With r²SCAN shifted to the HSE06 gap, we obtain for monoclinic V2U5K6O23 in P21/c, #14 a long-wavelength limit of the optical refractive index n_∞ of 1.89, an electronic contribution to the dielectric constant of 3.56, a real part of the complex refractive index at 589 nm of 1.94, a double refraction at long wavelengths of 0.085, a Δn(589 nm) of 0.089 and an Abbe no. of 23.
With r²SCAN+rVV10 shifted to the HSE06 gap, we obtain for trigonal TbPbKCl6 in P-31c, #163 a long-wavelength limit of the optical refractive index n_∞ of 1.77, an electronic contribution to the dielectric constant of 3.13, a real part of the complex refractive index at 589 nm of 1.81, a double refraction at long wavelengths of 0.052, a Δn(589 nm) of 0.058 and an Abbe no. of 29.
Calculations on tetragonal SnPd7Si2 in I4/mmm, #139 with r2SCAN yield a ħω_p of 5.38 eV, a r.m.s. Fermi speed of 7.70 ×10⁵ m/s, a ρλ of 13.7 ×10⁻¹⁶ Ω m², a smallest principal plasma frequency of 5.26 eV, a maximum plasma energy ħω_p of 5.62 eV and an electrical resistivity times electron mean free path (ρ·λ) for transport along the best axis of 12.0 ×10⁻¹⁶ Ω m².
With r2SCAN, we obtain for monoclinic CoCaC2 in Cc, #9 a ΔE_f of -0.1 eV per atom.